Simulation summary

Task: estimate the HSE06 hybrid DFT result for the rubidium iodate(110) surface [Pmn21, orthorhombic] (10.9 Å film).
Answer: surface energy 0.2 J/m2

Task: estimate the r2SCAN+SOC result for Ge substituting for Ir in L10 VIr [P4/mmm] (1 in 16).
Answer: substitution energy 0.3 eV

Q: What does HSE06 hybrid DFT give for the WC-type hafnium monosulfide(11-20) surface [P-6m2, hexagonal] (11.7 Å film)?
A: The density of states within about 0.2 eV of the Fermi level is 0.397 states/eV per atom.

Task: estimate the r2SCAN meta-GGA result for a (110)-oriented film of ScPd (about 9 Å thick, with Y for the outermost Sc).
Answer: density of states within about 0.2 eV of the Fermi level 0.827 states/eV per atom

Task: estimate the BEEF-vdW result for Ta4CuTe4Se4 [I-4m2, tetragonal].
Answer: density of states within about 0.4 eV of the Fermi level 0.673 states/eV per atom

Task: estimate the rVV10 result for neutral antisite germanium on the manganese sublattice in MnGeCl4 [C2/m, monoclinic] (36-atom cell).
Answer: net spin moment of the cell 25 μB and largest spin moment on one atom 4.466 μB

Task: estimate the HSE06 hybrid DFT result for chromium-site iron in CrMnAl [I4mm, tetragonal] (1 in 9).
Answer: density of states within about 0.4 eV of the Fermi level 0.504 states/eV per atom

Q: What does DFT-LDA give for the ordered Zr0.4Ti0.6C(010) surface [Immm, orthorhombic] (8.9 Å film)?
A: The density of states within about 0.2 eV of the Fermi level is 0.173 states/eV per atom.